Simulation summary

Task: estimate the HSE06, on the structure from r2SCAN+rVV10, of the electrons alone, at long wavelengths result for rocksalt PbPo.
Answer: Δn (HSE06) 0.000 and HSE06 refractive index 5.719

Q: What does DFT-r2SCAN give for GdSnTe (space group P4/nmm)?
A: The average volume per atom is 29 Å³/atom.

Q: What does Boltzmann equation in the hybrid HSE06 give for BaSr<sub>2</sub>Y<sub>2</sub>Cu<sub>2</sub>PtO<sub>10</sub> (space group Cm) (remark: without scattering by spins)?
A: The HSE06 Boltzmann-transport lattice thermal conductivity anisotropy (highest/lowest direction) at 300 K is 1.56, the LTC in the most thermally resistive direction at 300 K from the phonon Boltzmann equation at the HSE06 level is 1.53 W/mK, the mean phonon thermal conductivity at 300 K from Boltzmann transport with the HSE06 hybrid functional is 2.06 W/mK and the average lattice thermal conductivity at 300 K for a grain size of 50 nm (HSE06) is 1.6 W/mK.

Q: What does DFT-r2SCAN give for CdZn<sub>2</sub>O<sub>3</sub> (space group Cmc2<sub>1</sub>)?
A: The K<sub>0</sub> is 135 GPa.

Task: estimate the PBEsol+DMFT at 600 K with no U on the anions, paramagnetic, from the conductivity under 0.5 eV result for Sr8Fe8O23 (space group I4/mmm).
Answer: ħω_p (DMFT, σ(ω) integrated from 0 to 0.5 eV) 1.57 eV

Task: estimate the r2SCAN+rVV10 result for Ti<sub>3</sub>SnO<sub>8</sub> (space group P2).
Answer: K<sub>0</sub> 222 GPa

Q: What does r2SCAN+rVV10, from the optical spectrum give for YHfNi (space group P4/nmm)?
A: The ω<sub>p</sub>,intra is 3.31 eV.

Task: estimate the Ziman's formula (on r2SCAN's electron-phonon coupling, with PBEsol's spin-orbit correction) result for D024 HfPd<sub>3</sub>.
Answer: phonon-limited TCR at 300 K (r2SCAN, including any SOC correction) 0.356 % per K

Task: estimate the DFT-r2SCAN result for Hf<sub>2</sub>FeSi<sub>2</sub> (space group C2/m).
Answer: K<sub>0</sub> 154 GPa

Q: What does DFT-r2SCAN give for BaMgIn<sub>3</sub> (space group I-4m2)?
A: The second-highest principal plasma energy divided by the highest is 1, the flat-surface absorptance averaged over the solar spectrum is 43 %, the visible light transmittance of a film 10 nm thick is 20 %, the −ε<sub>1</sub>/ε<sub>2</sub> at 633 nm is 0.01, the R(633 nm) is 57 % and the ΔR between polarizations at 633 nm is 6 points.

Task: estimate the DFT-r2SCAN result for TiVB<sub>3</sub> (space group Cmcm).
Answer: K<sub>0</sub> 272 GPa

Q: What does DD-r2SCANH with spin-orbit coupling give for SrSn<sub>3</sub>S<sub>4</sub> (space group Pm)?
A: The excess of the smallest direct bandgap over the fundamental bandgap at the DD-r2SCANH level is 0.04 eV.

Task: estimate the Boltzmann equation in r2SCAN+rVV10 result for NaTl3Te2 (space group C2/m).
Answer: r2SCAN BTE mode-averaged phonon linewidth normalized by frequency at 300 K 15.90 %

Q: What does DFT-r2SCAN give for Ca<sub>3</sub>Rh<sub>2</sub>Bi<sub>3</sub> (space group Cmcm)?
A: The formation energy from the elements is -0.7 eV per atom.

Q: What does r2SCAN+rVV10 give for HfGeTe3 (space group Pnma)?
A: The magnetic moment per atom is 0.0 μB/atom.

Q: What does DFT-PBEsol give for Fe<sub>2</sub>Si (space group P-3m1)?
A: The phonon-limited current spin polarization P, maximized over direction is 0.00 %, the magnitude of the average transport spin polarization (electron–phonon scattering only) is 0.00 % and the phonon-limited resistivity along the most conductive direction at 300 K is 17.18 μΩ-cm.

Q: What does DFT-r2SCAN give for MgZrSb (space group I4/mmm)?
A: The G is 39 GPa and the Young's modulus E is 99 GPa.

Task: estimate the TASK result for K<sub>2</sub>CdGeS<sub>4</sub> (space group I-42m).
Answer: calculated TASK band gap indirectness (E<sub>dir</sub> − E<sub>g</sub>) 0.15 eV

Task: estimate the r2SCAN+D3, from the elastic constants result for chalcopyrite CuAlS<sub>2</sub> (space group I-42d).
Answer: longitudinal sound velocity v<sub>l</sub> (polycrystalline average) 6.34 km s⁻¹, polycrystalline transverse sound velocity 3.28 km s⁻¹ and elastic Debye temperature 412 K

Q: What does DFT-r2SCAN give for the (111) facet of AuCu3-type YSn<sub>3</sub>?
A: The work function is 3.9 eV.

Q: What does r2SCAN, from the Fermi surface give for Co<sub>2</sub>Ga<sub>3</sub> (space group P-3m1)?
A: The ⟨ħω_p⟩ is 4.75 eV.

Task: estimate the r2SCANh result for Ti2SnO6 (space group P42/mnm).
Answer: formation energy from the elements -2.8 eV per atom

Q: What does DFT-r2SCAN give for D019 Ni<sub>3</sub>Sn?
A: The density is 9.77 g cm⁻³, the energy relative to the most stable decomposition products is 8 meV per atom, the crystal binding energy relative to isolated atoms is 4.43 eV per atom and the DOS at the Fermi level is 0.51 per eV per atom.

Q: What does Boltzmann equation in r2SCAN give for RbLiMoO<sub>4</sub> (space group Cc)?
A: The mean phonon Γ/ω (r2SCAN, 300 K) is 14.0 %.

Q: What does DFT-r2SCAN give for Sc<sub>3</sub>P<sub>2</sub> (space group Pnma)?
A: The K<sub>0</sub> is 100 GPa.

Q: What does derived from AMSET without the carriers' screening of phonons (r2SCAN's bands fitted to HSE06's, with spin-orbit coupling), and from the phonons' Boltzmann equation (r2SCAN+rVV10) give for HgCd2Se2S (space group Cmc21)?
A: The p-type zT_max at 600 K with κ<sub>lat</sub> extrapolated from 300 K is 0.6.

Q: What does HSE06 with spin-orbit coupling where it matters, at 300 K give for Ra<sub>4</sub>Hf<sub>3</sub>TiO<sub>12</sub> (space group P4/mmm) (carriers: holes)?
A: The density of states effective mass of holes calculated with the HSE06 hybrid functional is 1.28 mₑ.

Q: What does r2SCAN+DMFT at 600 K, paramagnetic give for GeV<sub>3</sub>O<sub>9</sub> (space group Cc) (double counting: following, kelvin: 600)?
A: The maximum persistent local magnetic moment along one axis in the paramagnetic state (DMFT) is 0.83 μB.

Task: estimate the r2SCAN+U result for CuCrTeO<sub>6</sub> (space group Pnn2).
Answer: formation energy from the elements -1.4 eV per atom

Task: estimate the DFT-r2SCAN result for Nb<sub>5</sub>Ge (space group Cmmm).
Answer: density 8.51 g cm⁻³, energy relative to the most stable decomposition products 67 meV per atom, crystal binding energy relative to isolated atoms 6.20 eV per atom and DOS at the Fermi level 0.70 per eV per atom

Task: estimate the DFT-r2SCAN result for the (011) facet of Ca<sub>2</sub>TiO<sub>4</sub> (space group Pbam).
Answer: specific surface energy 1.1 J/m²

Q: What does r2SCAN+rVV10 give for Hf<sub>2</sub>(PO<sub>4</sub>)<sub>2</sub>(SeO<sub>4</sub>) (space group Pc)?
A: The magnetic moment per atom is 0.0 μB/atom.